Calculated properties

Q: What does PBEsol give for HfZrTi2N4 (space group Pmmm)?
A: The average volume per atom is 10.6 Å3/atom.

Q: What does vdW-DF-cx give for tetragonal Sc$_{2}$PdCu (space group P4/mmm)?
A: The average volume per atom is 17.1 Å3/atom.